Formula  System  Functional  Remark  ¹⁷O quadrupolar coupling constant C_Q [MHz]
non-crystalline InGaZnO4 formed by cooling at 3 kelvin per picosecond  O atom (bonded to 1 In, 1 Ga and 2 Zn; 3.69 Å from the defect) at an O vacancy holding one H (charge +1; as H on metal; the missing O was bonded to 1 In, 1 Ga and 1 Zn; nearest metals In at 1.7 Å, Ga at 2.1 Å, Zn at 2.2 Å, Zn at 2.8 Å and Ga at 3.0 Å)  HSE06 on r2SCAN geometries  such values missed their lab check; a learned potential made the glass; the sign means little, as η is near 1  1.79